DFT results

[HSE06] Ga dangling bond (backed by two As and one O) with added SH near the interface of Al2O3 on Ga-terminated GaAs(001), d = 0.7 Å into GaAs, measured from interface 1 (Al2O3 on the upper, cation-terminated (001) face of GaAs) (remark: one site in one model; the site was built around H, so may be tight; a lower structure may be missing; the passivant also bonds to other atoms; not checked against measurements): passivation reaction energy (negative if exothermic) exchanging atoms with orthorhombic S8 and H2 molecules (Fermi level at mid-gap of GaAs) = -0.79 eV, H2S-based passivation reaction energy with 1/2 H2 by-product (negative if exothermic), Fermi energy at mid-gap of GaAs = -0.36 eV
[HISS] Si dangling bond (backed by two C and one N) with added SH near the interface of nitrided SiO2 on 4H-SiC(11-20), d = 0.7 Å into 4H-SiC from interface 2 (remark: one site in one model; the site was built around H, so may be tight; a lower structure may be missing; not checked against measurements): passivation reaction energy (negative if exothermic) exchanging atoms with orthorhombic S8 and H2 molecules (Fermi level at mid-gap of 4H-SiC) = -1.51 eV, passivation energy using H2S, liberating 1/2 H2, negative when exothermic, with E_F at gap centre of 4H-SiC = -1.01 eV